CaIrRhO6 (P-31m, trigonal), using the SrIrRhO6 cell parameters by SOGGA -> theoretical electronic band gap 0.00 eV
MnFe3Co3Pt (P4mm), -1% biaxial strain in the (001) plane by LDA (remark: not the ground state; doubtful) -> magnetization M 0.49 μ_B/atom
BaPd2Sb2 (C2/m), at 3 GPa by PBEsol -> average volume per atom 23.1 Å³ per atom
Ca6CrSO7 (F-43m) by CHGNet 0.3.0 (machine-learned potential) -> Voigt–Reuss–Hill shear modulus 38.73 GPa, Hill-averaged Young's modulus 99.41 GPa, C11 144.5 GPa, C12 42.47 GPa, C44 32.16 GPa, VRH Poisson's ratio 0.283
alpha-O, (100) in-plane biaxial strain of -1.5% by rVV10 -> longest O bond length in the first coordination shell 1.228 Å, out-of-plane strain ε_⊥ for the (100) orientation 1.625 %
NbGeO4 (I-4, tetragonal) by optB86b-vdW (remark: doubtful: it includes the strain energy of another functional's geometry) -> formation energy -1.98 eV/atom
BaPbAsCl (Pmm2, orthorhombic) by LDA (remark: doubtful) -> average band velocity magnitude at E_F 3.928 10⁵ m/s
Mn6CN2 (P-31m), at 5 GPa by HSE06 (remark: doubtful) -> average volume per atom 11.0 Å³ per atom
TiIr (P4/mmm), -2.4% uniaxial strain along [001], other dimensions held by TPSS (remark: doubtful) -> strain energy per atom 11.79 meV atom⁻¹
CrWMn2Rh12 (I4/mmm) by r²SCAN -> DOS within ~0.4 eV of E_F 0.965 states/eV per atom, spin polarization near E_F 24.91 %, largest local magnetic moment (spin contribution) 3.820 Bohr magnetons
CsAuSe2 (P4/mbm, tetragonal), under 0.5 GPa pressure by GW (G0W0@r2SCAN) -> theoretical smallest direct gap 2.590 eV
Co6TiSi4 (P-6m2, hexagonal) by PET-OMat-S (machine-learned potential) -> Voigt–Reuss–Hill shear modulus 103.3 GPa, Hill-averaged Young's modulus 265.4 GPa, C11 326.3 GPa, C12 140.1 GPa, C13 146.8 GPa, C33 325.3 GPa
V2RuNi3 (P4/mmm) by HSE06 (remark: without LO-TO splitting) -> maximum zone-center phonon frequency (no LO-TO splitting) 280 cm^-1
CaSiS3 (Pm-3m, cubic) by MACE-MPA-0 (machine-learned potential) -> Voigt–Reuss–Hill shear modulus 32.03 GPa, Hill-averaged Young's modulus 83.22 GPa, C11 121.2 GPa, C12 42.90 GPa, C44 28.01 GPa, VRH Poisson's ratio 0.299
TiMnIrRu (P42/mmc, tetragonal) by PBEsol -> magnetization M 0.96 μ_B/atom
CrRh6Pt (P4/mmm, tetragonal) by PBEsol+SOC -> magnetization M 0.08 μ_B/atom
C10H2F4O2Se (P-1, triclinic) by HSE06+D3 -> density ρ 2.191 g/cm3, mean NN distance 1.315 Å, unit cell dimension a 5.687 Å, lattice parameter b 8.545 Å, length of lattice vector c 10.92 Å, average of the 2 shortest interatomic distances from the Se site 1.853 Å
MnPdSeS3 (Cm), +0.8% uniaxial strain along [010] by HSE06 -> theoretical electronic band gap 0.00 eV
CoAgCu6 (P2/m, monoclinic) by PBEsol+DMFT -> largest long-lived d-shell local moment in the paramagnetic state 1.336 Bohr magnetons, largest instantaneous d-electron local moment 1.722 Bohr magnetons, mass enhancement m*/m 3.368
KH3NBr (P21, monoclinic) by r²SCAN (remark: doubtful) -> hole conductivity effective mass (directional harmonic mean) 5.421 mₑ
Co3PtCu3 (Imm2, orthorhombic) by LDA -> DOS within ~0.2 eV of E_F 1.018 states/eV per atom, spin polarization near E_F -66.40 %, largest local magnetic moment (spin contribution) 1.528 Bohr magnetons
WNi7 (P-6m2, hexagonal) by vdW-DF -> DOS within ~0.2 eV of E_F 0.993 states/eV per atom
SrGaSiH (P3m1, trigonal), (10-10) in-plane biaxial strain of -1.2% by PBEsol+D3 -> strain energy per atom 1.894 meV atom⁻¹, average in-plane stress (tensile positive) -1.456 GPa
BaNiPb2 (Cmcm), -0.5% uniaxial strain along [100] by HSE06 -> theoretical electronic band gap 0.00 eV
GaAsAl4N2P4 (Cm, monoclinic) by PBEsol -> formation energy -0.46 eV/atom
Pd4Ag2AlZn (P4/mmm, tetragonal) by PET-MAD-S 1.6 (machine-learned potential) -> average volume per atom 15.1 Å³ per atom
Ti3V3MoFe (R-3, rhombohedral) by SOGGA -> DOS within ~0.4 eV of E_F 1.233 states/eV per atom
Ca3In2O6 (I4/mmm, tetragonal), under 3 GPa pressure by RS-DDH -> strong-absorption onset (α = 10 μm⁻¹) 4.779 eV, reflectance R at λ = 589 nm 8.963 %, refractive index at 589 nm 1.855, 589 nm extinction coefficient 0.000, refractive index at 193 nm 2.156, 193 nm extinction coefficient 0.254
Sr3GeO5 (P-43m) by AK13 (remark: doubtful) -> hole conductivity effective mass (directional harmonic mean) 1.751 mₑ
CoPdSn2 (P-3m1) by r²SCAN -> theoretical electronic band gap 0.00 eV
MgCd3Hg2Te6 (C2) by PET-OMat-S (machine-learned potential) -> bulk modulus B_0 34 GPa
PbSnS2 (Amm2, orthorhombic) by GW (G0W0@r2SCAN) -> theoretical electronic band gap 0.84 eV [expt.: PbSnS2 (Pnma): optical gap 1.05 eV]